Calculated properties

compound & symmetry & case & functional & result \\
\hline
Nb3ZrC3 & R3m, no. 160 & titanium-for-zirconium substitution (Ti_Zr), 1 in 4 & r2SCAN & N(E) within ~0.4 eV of E_F 0.527 states/eV per atom \\
PtCoZr4 & I422, no. 97 & - & PBEsol & N(E) within ~0.2 eV of E_F 1.290 states/eV per atom; G_VRH 28.16 GPa; E_VRH 79.24 GPa; single-crystal elastic constant C11 190.7 GPa; single-crystal elastic constant C12 151.1 GPa; single-crystal elastic constant C13 100.9 GPa \\
GaZn2Rh & P63/mmc, no. 194 & - & GAM & N(E) within ~0.2 eV of E_F 0.476 states/eV per atom \\
(11-20) Ni3CoRu2 surface & P3m1, no. 156 & 3.9 Å film & HSE06 & theoretical bandgap 0.00 eV \\
ZrPd5As & P4/mmm & - & HSE06 & N(E) within ~0.4 eV of E_F 0.284 states/eV per atom \\
AlTiZrSc & P4/nmm, no. 129 & neutral zirconium-on-titanium antisite defect (Zr_Ti), 32-atom cell & PBEsol & N(E) within ~0.4 eV of E_F 0.990 states/eV per atom \\
(101) ZnRh5 surface & P4/mmm, no. 123 & 7.8 Å film & PBEsol & N(E) within ~0.2 eV of E_F 1.409 states/eV per atom \\
Sn3AlCu12 & P-6m2, no. 187 & - & PET-OMat-S (machine-learned potential) & G_VRH 42.25 GPa; E_VRH 112.3 GPa; maximum phonon frequency at Γ (simulation cell) 254.5 1/cm; mixing enthalpy with respect to P63/mmc Cu3Sn and P63/mmc Cu3Al 17.12 meV atom⁻¹; Hill-averaged Poisson ratio 0.329; longitudinal sound velocity v_l (polycrystalline) 4.407 km/s \\